Relaxed structures from a DFT study of interstitial H at the Al core of the 90° Shockley partial in AlAs (F-43m)

They can include metastable forms and reference structures, such as a clean host or a free molecule. Learned potentials proposed many of the starting structures, and made any amorphous part.

The defect in the dipole's cell (Al288As288H, charge +3), relaxed in r2SCAN:
577
Lattice="19.6482 -19.728 0.0167 22.0094 19.728 -0.0284 0 0 16.0645" pbc="T T T"
As 20.427 -16.858 0.017
Al 22.717 -16.02 0.025
As 15.68 -13.564 0.014
As 22.625 -13.561 0.014
Al 18.005 -12.742 0.012
Al 24.906 -12.692 0.01
As 10.989 -10.277 0.025
As 27.227 -6.988 0
Al 29.539 -6.21 0.018
Al 8.605 -6.15 0.021
As 8.51 -3.687 0.027
As 29.608 -3.745 0.013
Al 3.809 -2.87 0.019
Al 1.101 0.415 0.023
As 35.476 2.827 0.011
As 7.612 2.879 -0.004
Al 37.801 3.702 -0.01
Al 16.715 3.779 -0.01
As 30.651 6.112 0.038
As 16.757 6.209 -0.001
As 23.637 6.174 -0.007
Al 19.062 7.011 -0.006
Al 25.969 6.987 0.002
Al 32.989 6.96 0.005
As 12.154 9.435 -0.012
As 26 9.45 0
As 19.069 9.457 0.002
Al 14.459 10.228 0.025
Al 21.372 10.285 -0.006
Al 28.327 10.268 0.013
As 21.326 12.742 -0.009
As 28.297 12.736 -0.002
Al 16.725 13.485 -0.005
Al 23.633 13.564 -0.01
As 23.513 16.023 -0.02
Al 18.89 16.828 -0.022
As 3.445 -0.421 0.089
Al 7.877 0.405 0.069
Al 14.305 0.667 0.133
Al 30.637 3.63 0.097
As 14.433 12.668 0.071
Al 31.926 -3.018 0.228
H 12.731 0.492 0.633
As 32.483 -0.611 0.744
Al 11.322 0.633 1.57
As 34.784 -0.619 1.75
As 12.255 -3.591 1.869
As 28.85 -0.472 1.935
Al 24.392 0.432 1.919
As 10.962 3.001 1.94
As 16.978 -16.848 2.019
Al 19.288 -16.017 2.026
As 19.172 -13.561 2.02
As 26.056 -13.522 2
Al 14.478 -12.773 2.023
Al 21.479 -12.737 2.02
As 14.476 -10.288 2.017
As 21.449 -10.278 2.011
As 28.331 -10.259 1.998
Al 16.814 -9.466 2.013
Al 30.647 -9.51 2.007
Al 9.828 -9.418 2.036
Al 23.752 -9.444 2.012
As 30.643 -7.082 2.012
As 16.863 -6.994 2.007
As 23.788 -6.988 2.003
As 9.84 -6.92 2.025
Al 19.201 -6.176 2.003
Al 26.096 -6.176 2.003
Al 12.188 -6.091 1.959
As 5.03 -3.678 2.033
As 19.342 -3.709 1.997
As 26.196 -3.716 1.993
Al 35.155 -3.05 2.017
Al 14.695 -2.86 1.96
Al 21.684 -2.864 1.99
Al 28.505 -2.931 2.011
As 15.288 -0.444 2.028
As 22.043 -0.414 1.959
Al 17.58 0.42 1.999
Al 39.331 0.43 1.978
As 4.218 2.868 2.011
As 17.778 2.874 1.994
As 24.698 2.881 1.984
Al 34.199 3.579 2.021
Al 20.091 3.715 1.995
Al 27.067 3.683 1.997
Al 6.468 3.763 1.977
Al 13.247 3.827 1.988
As 34.149 6.076 2.005
As 13.294 6.247 1.999
As 20.183 6.168 2.001
As 27.142 6.15 2.006
Al 8.691 7.038 1.962
Al 15.61 7.003 2.007
Al 22.496 7.005 2.003
As 15.614 9.439 2.027
As 29.514 9.442 2.022
As 22.524 9.464 2.004
Al 17.914 10.26 2.011
Al 24.843 10.288 2.007
As 17.871 12.709 2.014
As 24.812 12.752 2.001
Al 20.162 13.549 2.001
Al 27.131 13.584 2.007
As 20.043 16.006 1.989
Al 22.33 16.848 1.989
As 22.007 19.303 2.002
Al 32.936 -6.304 2.121
Al 7.347 -2.807 2.066
Al 4.631 0.425 2.079
Al 29.488 6.956 2.05
As 7.018 -0.355 2.215
As 31.766 2.781 2.153
As 32.894 -3.87 2.265
Al 31.082 0.411 2.474
As 11.825 -0.408 3.746
Al 11.179 -2.809 3.936
As 38.122 -0.426 3.924
Al 27.706 0.418 3.893
Al 35.743 0.414 3.887
As 20.445 -16.855 4.033
Al 22.738 -16.022 4.039
As 15.677 -13.571 4.026
As 22.626 -13.568 4.029
Al 18.002 -12.747 4.026
Al 24.916 -12.734 4.022
As 10.991 -10.283 4.037
As 17.98 -10.283 4.019
As 24.881 -10.286 4.016
Al 20.3 -9.461 4.018
Al 27.18 -9.482 4.009
Al 13.315 -9.421 4.016
As 20.345 -6.998 4.01
As 27.184 -7.046 4.011
As 13.339 -6.923 3.996
Al 29.5 -6.335 4.02
Al 15.703 -6.157 4.009
Al 22.66 -6.164 4.009
Al 8.683 -6.034 4.035
As 29.493 -3.917 4.003
As 36.289 -3.774 4.047
As 15.816 -3.682 4.001
As 22.79 -3.703 4
As 8.713 -3.507 4.04
Al 3.799 -2.876 4.033
Al 18.208 -2.88 4.002
Al 25.109 -2.874 3.998
As 18.628 -0.436 4.017
As 25.402 -0.419 3.969
Al 1.14 0.422 4.02
Al 14.112 0.449 3.955
Al 20.964 0.426 3.996
As 28.214 2.84 4.029
As 14.344 2.892 3.961
As 21.213 2.878 4.002
As 35.454 2.855 4.01
As 7.557 3.008 4.01
Al 16.652 3.714 3.99
Al 23.548 3.717 3.996
Al 37.796 3.695 3.991
Al 9.824 3.84 3.973
As 16.729 6.16 4.01
As 23.65 6.178 4.006
As 9.847 6.266 3.963
Al 12.147 7.04 4
Al 19.038 6.986 4.006
Al 25.983 7.002 4.011
Al 32.991 6.95 4.02
As 19.059 9.436 4.013
As 12.15 9.466 4.013
As 26.024 9.473 4.012
Al 14.467 10.218 4.042
Al 21.363 10.274 4.012
Al 28.355 10.312 4.022
As 21.321 12.732 4.009
As 28.361 12.802 4.01
Al 16.726 13.5 4.03
Al 23.627 13.558 4.007
As 23.506 16.017 3.998
Al 18.886 16.849 3.987
As 3.476 -0.42 4.059
Al 30.625 3.624 4.15
As 30.648 6.107 4.082
As 14.451 12.648 4.088
Al 31.704 -3.044 4.266
Al 8.036 0.614 4.298
As 31.19 -0.625 4.8
Al 10.375 0.681 5.388
As 28.879 -0.619 5.774
As 34.81 -0.484 5.926
Al 39.306 0.419 5.942
As 10.963 2.992 5.945
Al 13.235 3.78 5.93
As 16.96 -16.856 6.029
Al 19.278 -16.028 6.037
As 19.164 -13.569 6.036
As 26.06 -13.517 6.045
Al 14.512 -12.733 6.034
Al 21.473 -12.745 6.035
As 14.491 -10.259 6.021
As 21.442 -10.286 6.028
As 28.335 -10.259 6.019
Al 16.826 -9.453 6.025
Al 23.746 -9.457 6.022
Al 30.645 -9.493 6.041
Al 9.829 -9.42 6.045
As 30.642 -7.06 6.049
As 16.869 -6.985 6.013
As 23.774 -7.004 6.019
As 9.842 -6.919 6.041
Al 19.206 -6.174 6.017
Al 26.083 -6.209 6.02
Al 12.187 -6.092 6.024
As 26.159 -3.759 6.015
As 5.021 -3.701 6.031
As 19.345 -3.711 6.008
As 12.249 -3.586 6.029
Al 28.469 -3.038 6
Al 14.672 -2.891 6.033
Al 21.687 -2.868 6.01
Al 35.129 -2.947 6.036
Al 7.334 -2.832 6.038
As 15.116 -0.437 5.994
As 22.035 -0.418 6.016
Al 17.499 0.422 6
Al 24.36 0.443 5.997
As 4.222 2.875 6.038
As 17.744 2.87 6.006
As 24.679 2.89 6.013
Al 20.076 3.707 6.007
Al 27.036 3.706 6.015
Al 6.477 3.769 6.037
As 13.291 6.208 5.995
As 20.173 6.162 6.015
As 27.132 6.168 6.026
As 34.197 6.156 6.027
Al 8.699 7.034 5.986
Al 15.599 6.992 6.015
Al 22.492 6.996 6.014
As 15.612 9.428 6.047
As 22.521 9.454 6.018
As 29.51 9.461 6.037
Al 17.915 10.244 6.022
Al 24.841 10.278 6.019
As 17.881 12.69 6.026
As 24.807 12.741 6.013
Al 20.164 13.553 6.014
Al 27.127 13.567 6.014
As 20.045 16.015 5.998
Al 22.333 16.855 6.004
As 22.014 19.313 5.986
Al 32.945 -6.296 6.107
Al 4.52 0.422 6.101
Al 34.277 3.691 6.052
Al 29.476 6.98 6.066
As 32.911 -3.859 6.194
As 6.827 -0.419 6.166
As 31.945 2.831 6.172
Al 32.598 0.453 6.488
As 10.502 -0.345 7.775
As 25.563 -0.417 7.944
Al 27.949 0.422 7.908
Al 35.966 0.395 7.887
Al 9.841 3.822 7.945
As 20.437 -16.855 8.048
As 15.679 -13.562 8.045
As 22.63 -13.56 8.044
Al 18.004 -12.74 8.045
Al 24.911 -12.692 8.037
As 17.977 -10.275 8.038
As 24.895 -10.247 8.032
Al 20.3 -9.457 8.036
Al 13.323 -9.446 8.034
Al 27.201 -9.442 8.026
As 13.365 -6.965 8.013
As 20.343 -6.993 8.03
As 27.228 -6.993 8.03
Al 15.718 -6.178 8.026
Al 22.662 -6.164 8.028
As 36.281 -3.799 8.023
As 15.854 -3.709 8.018
As 22.796 -3.699 8.021
As 29.607 -3.746 8.045
Al 3.821 -2.866 8.05
Al 18.222 -2.888 8.018
Al 25.121 -2.862 8.016
Al 10.879 -2.814 7.978
As 18.57 -0.436 8.013
As 38.27 -0.438 7.979
Al 20.908 0.426 8.007
Al 14.447 0.653 8.004
As 35.475 2.828 8.042
As 7.623 2.891 8.027
As 21.194 2.876 8.017
As 28.244 2.86 8
As 14.316 3.028 8.001
Al 23.532 3.72 8.019
Al 37.8 3.703 8.021
Al 16.676 3.755 8.015
As 9.847 6.245 7.993
As 16.732 6.188 8.028
As 23.636 6.176 8.026
Al 12.154 7.003 8.007
Al 19.047 6.997 8.025
Al 25.97 6.992 8.035
Al 32.989 6.961 8.038
As 12.156 9.432 8.021
As 19.062 9.446 8.034
As 26.005 9.457 8.032
Al 21.368 10.28 8.026
Al 28.333 10.28 8.046
As 21.326 12.739 8.023
As 28.312 12.753 8.03
Al 16.724 13.484 8.027
Al 23.635 13.565 8.022
As 23.522 16.025 8.012
Al 18.888 16.827 8.01
Al 22.729 -16.019 8.054
As 10.988 -10.275 8.057
Al 29.539 -6.211 8.051
Al 8.624 -6.127 8.052
As 8.55 -3.651 8.056
As 3.461 -0.418 8.12
Al 1.11 0.418 8.054
Al 8.026 0.443 8.101
Al 30.638 3.631 8.13
As 30.651 6.113 8.071
Al 14.46 10.226 8.056
As 14.432 12.666 8.103
Al 31.925 -3.019 8.261
As 32.482 -0.612 8.776
As 34.782 -0.62 9.782
As 12.244 -3.617 9.927
Al 11.019 0.656 9.896
As 16.979 -16.847 10.048
As 26.059 -13.515 10.031
As 14.475 -10.287 10.049
As 21.45 -10.278 10.042
As 28.333 -10.258 10.03
Al 16.812 -9.464 10.048
Al 30.649 -9.512 10.04
Al 23.754 -9.447 10.043
As 30.644 -7.084 10.044
As 16.859 -6.989 10.046
As 23.79 -6.991 10.035
Al 19.199 -6.176 10.038
Al 26.097 -6.18 10.034
Al 12.184 -6.113 10
As 19.336 -3.708 10.035
As 26.198 -3.719 10.025
Al 35.154 -3.051 10.048
Al 14.663 -2.888 9.993
Al 21.68 -2.867 10.024
Al 28.506 -2.932 10.044
As 28.853 -0.474 9.969
As 15.109 -0.429 10.034
As 22.028 -0.416 10
Al 17.488 0.425 10.015
Al 24.383 0.431 9.955
Al 39.326 0.43 10.004
As 4.228 2.873 10.042
As 17.742 2.872 10.023
As 24.694 2.879 10.015
As 10.907 3.04 10.012
Al 20.071 3.71 10.023
Al 27.065 3.682 10.029
Al 6.475 3.773 10.017
As 27.14 6.149 10.038
As 34.149 6.077 10.036
As 13.28 6.217 10.031
As 20.171 6.163 10.033
Al 8.694 7.04 9.999
Al 15.598 6.989 10.043
Al 22.489 7.002 10.034
As 22.522 9.462 10.036
Al 17.908 10.251 10.043
Al 24.843 10.29 10.038
As 17.869 12.702 10.045
As 24.817 12.756 10.033
Al 20.16 13.545 10.032
Al 27.137 13.591 10.039
As 20.043 16.003 10.019
Al 22.329 16.846 10.017
As 22 19.301 10.022
Al 19.29 -16.016 10.055
As 19.172 -13.56 10.05
Al 14.478 -12.772 10.055
Al 21.48 -12.737 10.05
Al 9.825 -9.421 10.069
As 9.835 -6.923 10.06
As 5.045 -3.666 10.065
Al 7.367 -2.797 10.095
Al 4.663 0.435 10.095
Al 34.2 3.58 10.053
Al 13.226 3.793 10.058
Al 29.487 6.955 10.082
As 15.608 9.426 10.059
As 29.512 9.441 10.054
Al 32.936 -6.305 10.153
As 7.084 -0.334 10.22
As 31.767 2.781 10.185
As 32.894 -3.871 10.296
Al 31.084 0.411 10.508
As 11.795 -0.448 11.902
Al 27.707 0.417 11.924
Al 35.743 0.414 11.919
As 24.882 -10.286 12.049
Al 20.301 -9.462 12.049
Al 27.18 -9.481 12.042
As 20.346 -6.999 12.042
As 27.184 -7.046 12.043
As 13.338 -6.929 12.036
Al 22.662 -6.166 12.04
Al 15.696 -6.145 12.045
As 29.494 -3.917 12.035
As 15.797 -3.662 12.042
As 22.79 -3.706 12.031
Al 11.153 -2.855 11.997
Al 18.191 -2.876 12.035
Al 25.11 -2.877 12.029
As 18.543 -0.424 12.042
As 25.403 -0.422 11.997
As 38.123 -0.427 11.954
Al 1.132 0.422 12.033
Al 20.911 0.425 12.017
As 14.333 2.894 12.024
As 21.199 2.874 12.026
As 35.454 2.855 12.041
Al 16.647 3.715 12.038
Al 23.539 3.712 12.024
Al 37.796 3.695 12.021
As 16.722 6.159 12.047
As 23.645 6.174 12.036
As 9.841 6.284 12.013
Al 12.149 7.034 12.041
Al 19.034 6.983 12.041
Al 25.978 6.998 12.042
As 19.056 9.433 12.046
As 12.151 9.461 12.044
As 26.02 9.47 12.043
Al 21.36 10.272 12.044
As 21.319 12.73 12.039
As 28.354 12.796 12.044
Al 23.626 13.557 12.038
As 23.505 16.016 12.027
Al 18.886 16.848 12.017
As 20.443 -16.855 12.06
Al 22.735 -16.02 12.069
As 15.677 -13.571 12.057
As 22.626 -13.567 12.059
Al 18.003 -12.747 12.057
Al 24.915 -12.733 12.056
As 10.99 -10.286 12.069
As 17.98 -10.283 12.051
Al 13.316 -9.425 12.052
Al 29.501 -6.335 12.052
Al 8.675 -6.045 12.075
As 36.288 -3.775 12.078
As 8.694 -3.519 12.085
Al 3.796 -2.875 12.061
As 3.465 -0.42 12.053
Al 14.068 0.464 12.061
As 28.214 2.839 12.059
As 7.541 3.025 12.059
Al 9.803 3.866 12.07
As 30.647 6.105 12.113
Al 32.991 6.949 12.052
Al 14.467 10.215 12.075
Al 28.351 10.307 12.055
As 14.451 12.646 12.119
Al 16.726 13.499 12.061
Al 30.625 3.623 12.181
Al 31.705 -3.044 12.299
Al 8.024 0.636 12.346
As 31.192 -0.626 12.833
Al 10.325 0.645 13.524
As 28.88 -0.619 13.805
As 16.869 -6.982 14.042
Al 19.206 -6.171 14.046
As 26.159 -3.759 14.046
As 19.341 -3.708 14.033
Al 28.47 -3.038 14.032
Al 21.683 -2.867 14.037
As 34.813 -0.484 13.96
As 22.02 -0.417 14.025
Al 24.351 0.442 14.017
Al 39.308 0.418 13.971
As 17.753 2.868 14.042
As 24.675 2.888 14.039
As 10.97 2.967 14.002
Al 20.077 3.705 14.037
Al 27.034 3.704 14.043
Al 13.245 3.773 14.018
As 13.289 6.205 14.035
As 20.174 6.161 14.046
Al 8.69 7.043 14.034
Al 22.491 6.993 14.045
As 22.519 9.452 14.049
As 24.8 12.735 14.045
Al 20.164 13.554 14.046
Al 27.117 13.559 14.047
As 20.043 16.015 14.029
Al 22.331 16.855 14.033
As 22.018 19.314 14.01
As 16.959 -16.857 14.06
Al 19.276 -16.029 14.067
As 19.164 -13.57 14.067
As 26.052 -13.514 14.081
Al 14.514 -12.735 14.067
Al 21.473 -12.746 14.068
As 14.493 -10.262 14.055
As 21.442 -10.287 14.06
As 28.331 -10.251 14.056
Al 16.825 -9.451 14.056
Al 23.746 -9.457 14.055
Al 30.645 -9.493 14.073
Al 9.827 -9.426 14.077
As 30.643 -7.059 14.081
As 23.775 -7.004 14.051
As 9.838 -6.928 14.077
Al 32.945 -6.296 14.139
Al 26.083 -6.209 14.052
Al 12.183 -6.099 14.065
As 5.001 -3.711 14.064
As 12.242 -3.597 14.08
Al 14.66 -2.851 14.081
Al 35.131 -2.947 14.068
Al 7.305 -2.831 14.078
As 15.048 -0.393 14.12
Al 4.465 0.417 14.11
Al 17.438 0.423 14.06
As 4.202 2.874 14.072
Al 34.278 3.691 14.084
Al 6.457 3.771 14.089
As 27.13 6.165 14.056
As 34.197 6.155 14.059
Al 15.599 6.991 14.058
Al 29.474 6.976 14.097
As 15.611 9.428 14.081
As 29.508 9.455 14.069
Al 17.914 10.245 14.056
Al 24.837 10.273 14.051
As 17.881 12.691 14.057
As 32.912 -3.858 14.226
As 6.743 -0.425 14.153
As 31.945 2.831 14.204
Al 32.6 0.453 14.52
As 10.177 -0.424 15.787
Al 27.946 0.422 15.937
Al 35.97 0.395 15.92
As 13.368 -6.968 16.048
As 15.859 -3.706 16.043
As 22.795 -3.697 16.048
Al 18.225 -2.882 16.047
Al 25.12 -2.861 16.046
Al 10.822 -2.824 15.994
As 18.595 -0.435 16.028
As 25.559 -0.415 15.966
As 38.277 -0.436 16.013
Al 20.919 0.427 16.026
As 21.202 2.877 16.047
As 28.243 2.861 16.031
As 14.401 3.06 16.046
Al 23.536 3.719 16.049
Al 9.842 3.804 15.993
As 9.843 6.234 16.026
Al 12.148 7.006 16.042
As 17.978 -10.276 16.068
As 24.893 -10.246 16.067
Al 20.3 -9.457 16.067
Al 13.324 -9.448 16.068
Al 27.197 -9.437 16.062
As 20.343 -6.992 16.059
Al 15.719 -6.173 16.056
Al 22.662 -6.162 16.059
As 36.283 -3.797 16.056
